At the MACE-MPA-0 (machine-learned potential) level, NiPtCo in #44 (-2% biaxial strain in the (001) plane) shows an E(ε) − E(0) of 12.72 meV atom⁻¹ and a ⟨σ∥⟩ (tension positive) of -8.067 GPa.
At the PBE level, Nb3Mo5N8 in Cm (+1.6% uniaxial strain along [100], other dimensions held) shows an E(ε) − E(0) of 3.834 meV atom⁻¹ and a uniaxial stress (tension positive) of 7.479 GPa.
According to PBEsol, Ti3SrBa2O9 in #8 (+2.25% biaxial strain in the (001) plane, other dimensions held) has an E(ε) − E(0) of 8.704 meV atom⁻¹ and a ⟨σ∥⟩ (tension positive) of 4.982 GPa.
At the PET-OMat-S+D3(BJ) (machine-learned potential) level, ordered Hf0.5Zr0.5O2 in #115 (+4.5% biaxial strain in the (001) plane, other dimensions held) shows an E(ε) − E(0) of 75.93 meV atom⁻¹ and a ⟨σ∥⟩ (tension positive) of 21.86 GPa.
According to PBEsol, ordered In0.8Al0.2Sb in #44 (+2.25% shear strain between [100] and [001]) has an E(ε) − E(0) of 1.432 meV atom⁻¹ and a shear stress σs of 0.623 GPa.
According to SevenNet-l3i5 (machine-learned potential), In4Ni in #68 (+2% biaxial strain in the (001) plane) (remark: doubtful: the cell's symmetry or starting geometry may have kept it from a lower structure) has an E(ε) − E(0) of 10.32 meV atom⁻¹ and a ⟨σ∥⟩ (tension positive) of 0.967 GPa.
At the PBEsol level, orthorhombic magnesium silicon nitride (-1.2% uniaxial strain along [010]) shows an E(ε) − E(0) of 1.040 meV atom⁻¹ and a uniaxial stress (tension positive) of -2.588 GPa.
At the PBE+D3(BJ) level, Hf3S3Te2Se in P31m (+2% uniaxial strain along [11-20]) shows an E(ε) − E(0) of 2.760 meV atom⁻¹ and a uniaxial stress (tension positive) of 1.950 GPa.
According to PBEsol, Ta2O5 in Cmmm (-1.6% biaxial strain in the (001) plane) has an E(ε) − E(0) of 13.78 meV atom⁻¹ and a ⟨σ∥⟩ (tension positive) of -10.45 GPa.
According to PET-OMAD-S (machine-learned potential), In3Cu7 in #5 (-1% uniaxial strain along [010]) has an E(ε) − E(0) of 0.499 meV atom⁻¹ and a uniaxial stress (tension positive) of -0.998 GPa.
According to r2SCAN, AlGa2InO6 in #146 (-0.5% uniaxial strain along [1-100]) has an E(ε) − E(0) of 0.239 meV atom⁻¹ and a uniaxial stress (tension positive) of -1.389 GPa.
According to PBEsol, Ti2CaSrO6 in #63 (+2% biaxial strain in the (001) plane) has an E(ε) − E(0) of 9.638 meV atom⁻¹ and a ⟨σ∥⟩ (tension positive) of 6.648 GPa.
According to PBE, NaFeN in P63mc (-0.5% biaxial strain in the (10-10) plane) has an E(ε) − E(0) of 0.365 meV atom⁻¹ and a ⟨σ∥⟩ (tension positive) of -0.814 GPa.
According to LDA, Na3OI in #221 (+1.2% biaxial strain in the (001) plane) has an E(ε) − E(0) of 1.362 meV atom⁻¹ and a ⟨σ∥⟩ (tension positive) of 0.909 GPa.
At the PBE level, Ga3InAs2Sb2 in #156 (+0.8% biaxial strain in the (0001) plane) shows an E(ε) − E(0) of 1.184 meV atom⁻¹ and a ⟨σ∥⟩ (tension positive) of 0.823 GPa.
At the PBE level, TiWCN in #164 (+0.75% biaxial strain in the (0001) plane) (remark: doubtful: it includes the strain energy of another functional's geometry) shows an E(ε) − E(0) of -3.035 meV atom⁻¹.